DFT results

Calculations on Ga4CO4 (I-4, no. 82) (+1.5% axial strain in the [110] direction) with HSE06 hybrid DFT yield a computed smallest valence-to-conduction band gap at the same k-point of 3.460 eV.

With PET-MAD-S 1.6 (machine-learned potential), we obtain for ScTi2Si2 (P4/mbm, no. 127) (remark: without LO-TO splitting) a highest-frequency Γ mode without LO–TO splitting of 407 cm⁻¹.

With PET-OMAD-S (machine-learned potential), we obtain for Ti4GaSn (P-6m2, no. 187) (-3% biaxial strain parallel to (11-20)) a strain energy Es of 20.88 meV/atom and an average in-plane stress (tensile positive) of -7.085 GPa.

Calculations on MgYNO (Pmc21) with DFT-LDA yield an average volume per atom of 13.8 Å³ per atom.

With PET-OMAD-S (machine-learned potential), we obtain for molybdenum triboride (MoB3) (R-3m, no. 166) a single-crystal elastic constant C44 of 220.9 GPa, a Poisson's ratio (Hill) of 0.188, a longitudinal wave velocity of the polycrystalline aggregate of 9.486 km/s, a polycrystalline transverse sound velocity of 5.880 km/s and a Debye temperature derived from elastic moduli of 925.5 K.

With mBEEF, we obtain for SrAgP (P-6m2, no. 187) an E_form of -0.82 eV atom⁻¹.

With r2SCAN+D3(BJ), we obtain for ZrV2Nb3 (Imm2, no. 44) (remark: doubtful: it includes the strain energy of another functional's geometry) an E_mix (ref. VNb and ZrNb, both Fd-3m) of 32.55 meV/atom.

With HSE06 hybrid DFT, we obtain for CaSnSb2O8 (Cmmm, no. 65) an average volume per atom of 12.4 Å³ per atom.

Calculations on SnGeSb2S5 (R3m) with optB88-vdW yield an average volume per atom of 25.1 Å³ per atom.

Calculations on NiPtAg2O4 (P2/m, no. 10) (-3% axial strain in the [010] direction) with DFT (PBEsol) yield an average volume per atom of 12.5 Å³ per atom.

Calculations on Sc2Zn (Cmcm, no. 63) with r2SCAN+SOC yield an average volume per atom of 20.5 Å³ per atom.

Calculations on ZnIn2Te2Se2 (C2, no. 5) with DFT-LDA yield a directionally averaged hole effective mass (harmonic mean) of 0.169 mₑ.

With DFT-LDA, we obtain for SrCaMgBiSb (Cmc2_1, no. 36) an electron band mass of 0.26 mₑ.

Calculations on cubic perovskite strontium metasilicate (-2.4% axial strain in the [110] direction) with RS-DDH yield a computed energy gap of 5.55 eV.

With optB86b-vdW, we obtain for NbAu2 (P6/mmm, no. 191) (external pressure of 4 GPa) (remark: without LO-TO splitting) a highest-frequency Γ mode without LO–TO splitting of 181 cm⁻¹.

Calculations on SrPbSSe (R3m) (on the lattice of BaPbSSe) with DFT-LDA yield a computed energy gap of 1.42 eV.

With HSE06 hybrid DFT, we obtain for MoC (Cmcm) (at 4 GPa) a computed energy gap of 0.00 eV. Experiment gives MoC (phase not stated) at ambient pressure a band gap of 0 eV (a metal, no gap).

Calculations on MgLaPd2Al (I-4m2, no. 119) with MACE-MPA-0 (machine-learned potential) (remark: without LO-TO splitting) yield a highest-frequency Γ mode without LO–TO splitting of 273 cm⁻¹.

Calculations on WCuAl (Imma) (on the lattice of TaCuAl) with DFT-LDA yield a computed energy gap of 0.00 eV.

With HSE06 hybrid DFT, we obtain for Ga3AlN2P2 (Cm, no. 8) (-0.75% axial strain in the [010] direction) an average volume per atom of 15.2 Å³ per atom.

Calculations on Ga3AlSbAs3 (Amm2, no. 38) with DD-r2SCANH yield a computed smallest valence-to-conduction band gap at the same k-point of 1.083 eV.

With SOGGA, we obtain for TiTa2Mo3 (Cmm2, no. 35) an average volume per atom of 16.1 Å³ per atom.

With PET-OMat-S (machine-learned potential), we obtain for Ba2ZnGa (P4/mmm, no. 123) an average volume per atom of 35.0 Å³ per atom.

Calculations on Pt4AsP6N (P1) with LAK (remark: doubtful: it includes the strain energy of another functional's geometry) yield an E_form of -0.50 eV atom⁻¹.